First-principles data

Compound; System; Method; Remark; Result
amorphous InGaZnO4 cooled from the melt at 3 K/ps; O atom (bonded to 1 In, 1 Ga and 1 Zn at 1.81 to 2.20 Å), undefected host, quenched structure no. 1; LAK on r2SCAN geometries; "such values missed their lab check; a learned potential made the glass; the sign means little, as η is near 1"; NQCC C_Q for ¹⁷O 4.15 MHz
amorphous In-Ga-Zn-O (In:Ga:Zn = 2:1:1); "O atom (bonded to 1 In and 2 Ga; 2.92 Å from the defect) at interstitial H (charge -1; as H on metal; nearest metals Zn at 1.6 Å, In at 2.1 Å, Ga at 2.7 Å, Zn at 2.8 Å and In at 3.2 Å)"; LAK on r2SCAN geometries; "such values missed their lab check; a learned potential made the glass; usually not the lowest form at this charge"; NQCC C_Q for ¹⁷O 5.36 MHz
amorphous In-Ga-Zn oxide (In:Ga:Zn = 1:2:1); O atom (bonded to 1 Ga and 2 Zn at 1.82 to 2.04 Å), defect-free, quenched sample 3; r2SCAN with semicore states; "such values missed their lab check; a learned potential made the glass; the sign means little, as η is near 1"; NQCC C_Q for ¹⁷O 4.39 MHz
amorphous In-Zn mixed oxide with a molar In-to-Zn ratio of 1:5; "O atom (bonded to 2 In and 2 Zn; 2.43 Å from the defect) at an O vacancy (charge +2; the missing O was bonded to 3 In; nearest metals In at 2.1 Å, In at 2.3 Å, In at 2.9 Å, Zn at 2.9 Å and Zn at 3.1 Å)"; DFT (r2SCAN); "such values missed their lab check; a learned potential made the glass; includes a lasting rearrangement of the glass"; "NQCC C_Q for ¹⁷O 4.25 MHz; ηQ 0.61"
amorphous In-Ga-Zn oxide (In:Ga:Zn = 5:1:3); "O atom (bonded to 2 In and 2 Zn; to 3 In and 2 Zn without the defect; 3.06 Å from the defect) at an O vacancy (charge 0; the missing O was bonded to 2 In, 1 Ga and 1 Zn; nearest metals Ga at 1.7 Å, Zn at 1.7 Å, In at 2.5 Å, In at 3.0 Å and Ga at 3.5 Å)"; LAK on r2SCAN geometries; "such values missed their lab check; a learned potential made the glass"; NQCC C_Q for ¹⁷O 2.20 MHz
amorphous In-Ga-Zn-O (In:Ga:Zn = 3:1:1); "O atom (bonded to 3 In; 2.62 Å from the defect) at interstitial H (charge -1; as H on metal; nearest metals In at 1.7 Å, In at 2.1 Å, In at 3.1 Å, In at 3.5 Å and Ga at 4.0 Å)"; LAK on r2SCAN geometries; "such values missed their lab check; a learned potential made the glass; usually not the lowest form at this charge; includes a lasting rearrangement of the glass"; NQCC C_Q for ¹⁷O 5.31 MHz
amorphous In-Ga-Zn-O (In:Ga:Zn = 2:2:1); O atom (bonded to 3 In and 1 Zn at 2.02 to 2.28 Å), undefected host, quenched structure no. 7; HSE06 on r2SCAN geometries; "such values missed their lab check; a learned potential made the glass"; NQCC C_Q for ¹⁷O -2.24 MHz
amorphous In-Ga-Zn oxide (In:Ga:Zn = 3:1:2); "O atom (bonded to 2 In and 2 Zn; to 2 In and 1 Zn without the defect; 3.66 Å from the defect) at interstitial H (charge +1; as a hydroxyl; nearest metals Zn at 2.4 Å, In at 2.7 Å, In at 2.7 Å, In at 2.7 Å and Ga at 3.4 Å)"; DFT (r2SCAN); "such values missed their lab check; a learned potential made the glass"; "NQCC C_Q for ¹⁷O -2.41 MHz; ηQ 0.82"